Calculated properties

NaAlSnO₄ (space group P6̄), compare: mixture by PBEsol against the same mixture → energy in PBEsol above the mixture of its competing phases 35 meV per atom
U₂Co₅B₄ (space group Fmmm), compare: mixture by PBEsol against the same mixture → energy in PBEsol above the mixture of its competing phases 66 meV per atom
Ba₃CeNiO₆ (space group R3̄c), compare: mixture by PBEsol against the same mixture → energy in PBEsol above the mixture of its competing phases 66 meV per atom
Li2MnO2 (space group P-3m1), compare: mixture by PBEsol against the same mixture → energy in PBEsol above the mixture of its competing phases 186 meV per atom
K₃Au₄ (space group R3̄m), compare: mixture by PBEsol against the same mixture → energy in PBEsol above the mixture of its competing phases 8 meV per atom
Cr₂(CN₂)₃ (space group R3̄c), compare: mixture by PBEsol against the same mixture → energy in PBEsol above the mixture of its competing phases 118 meV per atom
ordered PtSn₀.₅Si₀.₅ (space group Pmmn), compare: mixture by PBEsol against the same mixture → energy in PBEsol above the mixture of its competing phases 33 meV per atom
SrMnCl₄ (space group I4₁/a), compare: mixture by PBEsol against the same mixture → energy in PBEsol above the mixture of its competing phases 19 meV per atom
Pb2S3 (space group Pnma), compare: mixture by PBEsol against the same mixture → energy in PBEsol above the mixture of its competing phases 139 meV per atom
TmPd₂Sb (space group Fm3̄m), compare: mixture by PBEsol against the same mixture → energy in PBEsol above the mixture of its competing phases 76 meV per atom
WCoP (space group Pnma), compare: mixture by PBEsol against the same mixture → energy in PBEsol above the mixture of its competing phases -59 meV per atom
CsAl₂F₇ (space group Cmcm), compare: mixture by PBEsol against the same mixture → energy in PBEsol above the mixture of its competing phases 7 meV per atom
Ru₂As (space group Pnma), compare: mixture by PBEsol against the same mixture → energy in PBEsol above the mixture of its competing phases 119 meV per atom
Li₂AgBi (space group F4̄3m), compare: mixture by PBEsol against the same mixture → energy in PBEsol above the mixture of its competing phases 8 meV per atom
TlLuSe₂ (space group R3̄m), compare: mixture by PBEsol against the same mixture → energy in PBEsol above the mixture of its competing phases -60 meV per atom
SrCu₂GeSe₄ (space group Ama2), compare: mixture by PBEsol against the same mixture → energy in PBEsol above the mixture of its competing phases 5 meV per atom
Sr₅Sm₂O₈ (space group P3̄m1), compare: mixture by PBEsol against the same mixture → energy in PBEsol above the mixture of its competing phases 79 meV per atom
Ru8B7P (space group Amm2), compare: mixture by PBEsol against the same mixture → energy in PBEsol above the mixture of its competing phases 30 meV per atom
MgBe3SiC3 (space group P21/m), compare: mixture by PBEsol against the same mixture → energy in PBEsol above the mixture of its competing phases 59 meV per atom
CsRbO (space group F4̄3m), compare: mixture by PBEsol against the same mixture → energy in PBEsol above the mixture of its competing phases 48 meV per atom
Sc₃Pt₃AlSi₂ (space group P6̄2m), compare: mixture by PBEsol against the same mixture → energy in PBEsol above the mixture of its competing phases 10 meV per atom
TaNbS2Cl6 (space group P-1), compare: mixture by PBEsol against the same mixture → energy in PBEsol above the mixture of its competing phases 65 meV per atom
Rb₃Sc₂CrO₆ (space group C2/m), compare: mixture by PBEsol against the same mixture → energy in PBEsol above the mixture of its competing phases 59 meV per atom
ordered Sn₀.₆Ge₀.₄O₂ (space group P2₁/c), compare: mixture by PBEsol against the same mixture → energy in PBEsol above the mixture of its competing phases 52 meV per atom
Ti₆Nb₇Mo₃Cu₂ (space group P4mm), compare: mixture by PBEsol against the same mixture → energy in PBEsol above the mixture of its competing phases 35 meV per atom
Rb₂NiMnBr₆ (space group Fm3̄m), compare: mixture by PBEsol against the same mixture → energy in PBEsol above the mixture of its competing phases 11 meV per atom